Simulation summary

[optB88-vdW//rev-vdW-DF2] atomic Cl adsorbed on Ni/Si-terminated NiSi(111) precovered with 1.9 dmap per nm², 1.54 nm² cell, dmap: 1-dimethylamino-2-propoxide (remark: the same calculation in rev-vdW-DF2 missed its lab check on clean surfaces; the layer has a lower arrangement that the search missed; the clean surface's cell may differ in width): change in adsorption energy from the clean surface (positive if weaker) = -0.03 eV
[DD-r2SCAN] ordered Hf0.5Zr0.5O2 (Pc), Sc–vacancy complex (ScHf–VO), ordered alloy, lowest-energy configuration for each charge state (remark: not checked against measurements): transition level above valence band (+1/0) = 4.40 eV, pressure coefficient of the transition level's height above the valence band (+1/0) = -5 meV/GPa, pressure coefficient of the transition level's depth below the conduction band (+1/0) = 19 meV/GPa
[rev-vdW-DF2] CH3 adsorbed on the (111) face of rhodium after preadsorption of 1.9 C5H4CH3 groups per nm², supercell area of 1.57 nm²: net Bader charge on the adsorbate = -0.19 e, work function change on adsorption = 0.03 eV, highest harmonic wavenumber of the adsorbate = 2994 cm-1
[r2SCAN] InP (F-43m), ordered alloy with Cd substituting for 1 of 8 In atoms, F-43m In7CdP8 cell, zero net charge, [111] tensile loading, transverse and shear stresses relaxed: distance between the In-P neighbours that the load stretches most (at 12.5% tensile strain) = 2.785 Å, distance between the In-P neighbours that the load stretches most (at 15% tensile strain) = 2.869 Å, distance between the In-P neighbours that the load stretches most (at 17.5% tensile strain) = 3.001 Å, distance between the In-P neighbours that the load stretches most (at 18.8% tensile strain) = 3.059 Å, distance between the In-P neighbours that the load stretches most (at 20% tensile strain) = 3.624 Å
[rev-vdW-DF2] otherwise H-covered Ge(110), band of the antisymmetric B-H stretch of BH2 bonded to two Ge (one mode per cell) at the reacting site after the step B2H6(g) → BH3* + BH3(g) (at two bonded surface atoms (bare Ge and bare Ge)), 1.4 nm² cell (remark: the product may have lower forms): harmonic wavenumber = 2591 cm-1
[harmonic transition-state theory on rev-vdW-DF2] bond scission in Ti(CH3)Cl3* to give TiCl3* and CH3* on Al-terminated Al3Ti(110) with a pre-existing H adlayer of 17.1 atoms per nm², supercell area of 1.4 nm² (remark: this method missed its lab check on clean surfaces' barriers; the saddle has no imaginary mode on a rigid slab; the layer rearranges into a higher form than its reference, and a lower one may exist; the search may have missed a lower arrangement of the layer; may be too fast, as any rise to the separated fragments isn't counted): log10 of the forward rate constant in s⁻¹ (200 °C) = 10.0, log10 of the forward rate constant in s⁻¹ (300 °C) = 10.4, log10 of the forward rate constant in s⁻¹ (400 °C) = 10.6
[HSE06 (partly with r2SCAN force constants) + T-matrix and Boltzmann transport] β-N4Si3 (P63/m), interstitial Pt (Pt_i), defect charge q = 0, orientation-averaged (remark: the same calculation in r2SCAN missed its lab check; may not be converged in the phonon mesh; the change in the bonds probably reaches beyond the atoms calculated; this method makes the pure crystal's conductivity far too high; a defect's relative effect may be much too large): threshold defect concentration (lowering the lattice thermal conductivity at 300 K by 10%) = 4.6e+18 cm⁻³, threshold defect concentration (lowering the lattice thermal conductivity at 300 K by 50%) = 1e+20 cm⁻³
[transition-state theory on HSE06-D3(BJ)//r2SCAN+rVV10 with a CCSD(T) cluster correction] α-cristobalite SiO2(101) slab with 4.9 single Si–OH groups per square nanometer of surface, reaction O-SiH2(NEt2)* + NH2 → O-SiH2(NEtCHMe)* + NH3 (hydrogen abstraction by a radical; following O-H* + SiH2(NEt2)2 → O-SiH2(NEt2)* + HNEt2; the grafted Si is bonded to one O of the surface), cell area 1.63 nm² (remark: not checked against measurements; depends by tenths of an eV on whether the radical is hydrogen-bonded; depends on whether the radical takes a hydrogen bond): log10 of the rate constant of crossing the barrier in s⁻¹ (from the adsorbed state, 100 °C) = 5.5, log10 of the rate constant of crossing the barrier in s⁻¹ (from the adsorbed state, 200 °C) = 7.2
[RPBE-D3(0) on r2SCAN+rVV10 geometries] one F atom on free-standing graphene with a divacancy whose 4 rim atoms are replaced by N, at its landing spot on the sheet (remark: the spin state depends on the k-mesh): net spin moment = 0.96 μB
[HSE06] zinc-blende SiGe (F-43m), Ga on Si's site next to Ga on Si's site, an ordered alloy, charge -1, spin 1/2, about C2v symmetry, nucleus: Si with 4 Ge at 2.40 Å, 9.92 Å from the atom with the most spin, mean of 2 alike (remark: the cell is far too small for this state; the isotropic part lacks core polarization): principal ²⁹Si hyperfine value (smallest in size) = 1.34 MHz, principal ²⁹Si hyperfine value (middle in size) = 1.46 MHz, principal ²⁹Si hyperfine value (largest in size) = -4.27 MHz
[r2SCAN+rVV10 on rescaled r2SCAN geometries] orthorhombic Si2Zr (Cmcm), V_Zr–Cl complex (remark: not checked against measurements): log10 of the vacancies per host atom needed to trap half of the Cl (100 °C) = -31.6, log10 of the vacancies per host atom needed to trap half of the Cl (400 °C) = -17.6, log10 of the vacancies per host atom needed to trap half of the Cl (800 °C) = -11.2
[optB88-vdW//rev-vdW-DF2] ALD surface step BH3* + Cl* → BH2* + HCl* on Ru(0001) with 5.9 nm⁻² of preadsorbed Cl, supercell area of 1.02 nm² (remark: the same calculation in rev-vdW-DF2 missed its lab check on clean surfaces' barriers): activation barrier from the separately adsorbed reactants = 1.81 eV, reverse activation barrier from the separately adsorbed products = 1.10 eV